DFT (r2SCAN) run on MnTiF6 [Fm-3m], biaxially strained by -1% in the (111) plane finished: maximum local spin moment = 4.486 Bohr magnetons
rev-vdW-DF2 run on Sn2MgO3 [Pmn21] finished: V/N = 19.1 Å3/atom
DFT (r2SCAN) run on Mo5Ru3Ni2 [Cm], at 5 GPa finished: V/N = 13.7 Å3/atom
LDA (VWN) run on cubic PbVO3 finished: total magnetic moment per atom = 0.07 μB per atom
SevenNet-0 (machine-learned potential) run on Sc3Co4Hg [R-3m] finished: bulk elastic modulus = 123 GPa
DFT (r2SCAN) run on Ti3Te4 [C2/m] finished: N(E) within ~0.2 eV of EF = 0.835 states/eV per atom
SCAN+rVV10 run on BaNiIrSi2 [I-4m2] finished: heat of formation = -0.67 eV per atom
DFT (r2SCAN) run on HgZn4S3Se2 [Imm2], -2.4% biaxial strain in the (100) plane finished: computed band gap = 1.44 eV
rVV10 run on C16H4Br4N4 [P-1] finished: V/N = 13.3 Å3/atom
rMGGAC run on Rb2ZnSnTe4 [I-42m] finished: computed direct band gap = 1.913 eV
PET-OMat-S (machine-learned potential) run on Nb11Ta [Cmmm] (remark: without LO-TO splitting) finished: highest-frequency Γ mode without LO–TO splitting = 213 cm⁻¹
PET-OMat-S (machine-learned potential) run on Y2Cr2Si3 [C2/m] finished: V/N = 19.0 Å3/atom